{"formula": "Li₂PrTbO₂Se₂", "sg": "P4mm, tetragonal", "xc": "r²SCAN", "density of states effective mass for electrons [mₑ]": 1.4, "conduction-band effective DOS at 300 K [cm⁻³]": 4.2e+19, "energy distance from the lowest conduction band to the next [eV]": 0.28, "effective mass of holes [mₑ]": 0.79, "m*_DOS,h [mₑ]": 3.7, "hole effective density of states (Nv) at 300 K [cm⁻³]": 1.8e+20}
{"formula": "BaGeB₂Se₆", "sg": "P1, triclinic", "xc": "r²SCAN", "bulk modulus K [GPa]": 38}
{"formula": "KAsSe₂", "sg": "Cc, monoclinic", "xc": "HSE06", "calculated band gap E_g [eV]": 2.3}
{"formula": "Sr4BiSbO", "sg": "I4mm", "xc": "r2SCAN shifted to the HSE06 gap with spin–orbit coupling", "real part of the refractive index at 589 nm with the electric field perpendicular to c": 3.28, "n_c(589 nm)": 3.40}
{"formula": "C₁₈H₄₂N₄O₄", "sg": "P1̄, triclinic", "xc": "r2SCAN+rVV10", "m_e* [mₑ]": 2.90}
{"formula": "Cs2Ag2TiTe4", "sg": "C222", "xc": "r2SCAN+rVV10", "energy spacing of the two uppermost valence bands [eV]": 0.23}
{"formula": "Na₂BiGaBr₆", "sg": "R3, rhombohedral", "xc": "r2SCAN+rVV10", "formation energy [eV/atom]": -1.1}
{"formula": "Cu₁₁Ga₉", "sg": "C2/m, monoclinic", "xc": "r²SCAN", "N_3d(E_F) of Cu in states/(eV·Cu atom)": 0.083, "N_4s(E_F) of Ga in states/(eV·Ga atom)": 0.076, "N_4p(E_F) of Ga in states/(eV·Ga atom)": 0.28}